Simulation summary

According to transition-state theory on RPBE with r2SCAN+rVV10's prefactor, a single Cu adatom on Cu(100) with Ir in a quarter of its top layer (remark: not checked against measurements; the adatom is partly embedded, or the surface buckles under it; probably depends on the cell's size; the added element's arrangement is assumed; the prefactor is assumed, and may be tenfold off) has a k_ex per path, adatom ↔ surface atom (T = 25 °C) of 1400 s⁻¹, a k_ex per path, adatom ↔ surface atom (T = 100 °C) of 110000 s⁻¹, a k_ex per path, adatom ↔ surface atom (T = 250 °C) of 1.6e+07 s⁻¹ and a k_ex per path, adatom ↔ surface atom (T = 400 °C) of 2.5e+08 s⁻¹.